According to PET-OMat-S+D3(BJ) (machine-learned potential), Sr4Hf3O10 (space group I4/mmm) has a volume of 14 Å³/atom.
According to PBEsol, CaRhPdGe2 (space group I-4m2) has a density of states within about 0.2 eV of the Fermi level of 0.553 states/eV per atom, a shear modulus (Hill average) of 42.23 GPa, a Young's modulus (Hill average) of 112.0 GPa, an elastic constant C11 of 150.9 GPa, an elastic constant C12 of 68.85 GPa and an elastic constant C13 of 92.39 GPa.
According to HISS, TiCoNiAl (space group F-43m) has a calculated band gap of 0.0 eV.
According to PBEsol, Re3ZrS4Te4 (space group R3m) has a formation energy of -0.6 eV/atom.
According to PBEsol, Al8P7As (space group Fmm2) has a formation energy of -0.6 eV/atom.
According to SOGGA, Sn3SeTe2 (space group P-3m1) (P-3m1 order with 33% unlike pairs) has a volume of 29 Å³/atom.
At the LDA level, Ag3CuRu2 (space group Amm2) (+1.5% biaxial strain in the (001) plane, other dimensions held) shows a calculated band gap of 0.0 eV.
According to MS0, Ag8Bi2Sb (space group C2/m) has a density of states within about 0.4 eV of the Fermi level of 0.289 states/eV per atom.